Computed values

crystal & system & theory & remark & base-10 logarithm of the uptake rate on Si3N4 normalized to that on SiO2 at 250 °C & base-10 logarithm of the uptake rate on Si3N4 normalized to that on SiO2 at 400 °C & base-10 logarithm of the uptake rate on Si3N4 normalized to that on SiO2 at 550 °C \\
\hline
amorphous Si3N4 bearing 4.3 NH2 and 4.3 NH nm⁻² compared with amorphous SiO2 bearing 4.1 OH nm⁻² & initial uptake of MoCl5 after the inhibitor trimethoxy(propyl)silane (100 Pa; a layer with a one-molecule gap in each cell wherever it stays), 10 Pa precursor partial pressure & transition-state theory on optB88-vdW//r2SCAN+rVV10 (no better than guessing on published processes) & r2SCAN+rVV10 missed its lab check on sticking probabilities; first steps on ideal surfaces, not a film's selectivity; one patch of a glass that a learned potential made; the slab has a lower form; this approach missed its lab check on selectivity; uptake on Si3N4 may be too high; uptake on SiO2 may be too low & 2.3 & 2.9 & 0.5 \\